formula; system; functional; remark; Fermi-referenced Mo 3d5/2 XPS binding energy calibrated to a single measured peak [eV]; Mo 3d5/2 CLS relative to the substrate component [eV]; initial-state contribution to the Mo 3d5/2 core-level shift relative to the substrate peak [eV]; final-state (screening) contribution to the Mo 3d5/2 binding energy shift from the substrate line [eV]
clean Mo(110); "surface Mo atom (bonded to 10 Mo, and to N of the adsorbate; 0.1 Å above the adsorbate-free surface's top heavy atom; one of 2 alike) beside reacted Sn(NMe2)4 (split into C4H12N2Sn (on Mo) and 2 × C2H6N (on Mo)), adsorbed at a surface density of 0.89 × 10¹⁴ per cm²"; r²SCAN ΔSCF on r²SCAN+rVV10 geometries; "its lab check passed, but had no case like this; other products may be lower"; 227.74; -0.16; -0.06; -0.10